Computed values

At the r²SCAN level, the Ag-B pair (Ag on Cu's site and interstitial B) in Cu (Fm-3m) (108-site supercell, 4.07 Å apart, sharing 1 host neighbour, B beside 6 Cu) shows a shortest boron-copper distance of 1.93 angstrom.